- monoclinic NbO5Ta [No. 12]: r2SCAN (remark: doubtful: it includes the strain energy of another functional's geometry) Ta2O5–Nb2O5 mixing energy (Cmmm endmembers as reference) -0.262 meV atom⁻¹